Calculated properties

Crystal  Space group  Functional  Result
LaInRb2S4  P2/m, No. 10  Hartree-Fock+SOC  calculated electronic band gap 8.35 eV
Hg2Zn3S4Se  R3m  AK13  calculated electronic band gap 1.44 eV
ZnCuAuHf  F-43m, No. 216  optB86b-vdW  cell volume per atom 16.1 Å³/atom
Cu2TeCl6  R-3  rVV10  Voigt–Reuss–Hill shear modulus 7.52 GPa; VRH Young's modulus 20.00 GPa; elastic tensor component C11 38.26 GPa; elastic tensor component C12 17.45 GPa; elastic tensor component C13 10.75 GPa